Simulation summary

a shorted capacitor of wurtzite Al0.67Sc0.33N (0001) between RuO2-ended SrRuO3(001) electrodes, 8 cation planes thick, ordered alloy with zigzag chains of the rarer cation, cubic perovskite SrRuO3 strained to fit the film, single domain / r2SCAN+rVV10 (remark: not checked against measurements) / minor principal strain imposed on the electrode to fit the film (positive in tension): 1.7 % / maximum in-plane principal strain applied to the electrode to match the film (positive for tension): 6.2 %
tetragonal KNbO3(001) thin film (space group P4mm) with aluminum (001) top and bottom electrodes shorted together, 17 cation planes thick, ending in KO, fcc Al strained to fit the film, abrupt single-domain model / r2SCAN+rVV10 (remark: not checked against measurements) / minor principal strain imposed on the electrode to fit the film (positive in tension): -0.4 % / maximum in-plane principal strain applied to the electrode to match the film (positive for tension): -0.4 %
short-circuited NbN(111)/ZnO(0001)/NbN(111) capacitor with a wurtzite film and Nb-terminated electrodes, film with 8 cation planes, rocksalt NbN coherently strained to it, no domain walls / r2SCAN+rVV10 (remark: not checked against measurements) / minor principal strain imposed on the electrode to fit the film (positive in tension): 3.7 % / maximum in-plane principal strain applied to the electrode to match the film (positive for tension): 3.7 %
(001)-oriented SrMoO3/P4mm-PbTiO3/SrMoO3 heterostructure with MoO2-terminated electrodes under short-circuit boundary conditions, 17 cation planes with PbO outermost, SrMoO3 (Pm-3m perovskite) strained to the film's in-plane cell, sharp-interface monodomain model / r2SCAN+rVV10 (remark: not checked against measurements) / minor principal strain imposed on the electrode to fit the film (positive in tension): -2.6 % / maximum in-plane principal strain applied to the electrode to match the film (positive for tension): -2.6 %